DFT results

Crystal & Space group & Theory & Bulk modulus [GPa] \\
\hline
Y$_{3}$BiRu$_{4}$O$_{14}$ & R-3m, rhombohedral & DFT-r2SCAN & 201 \\
Pd$_{5}$AgTe & P4/mmm, tetragonal & DFT-r2SCAN & 142 \\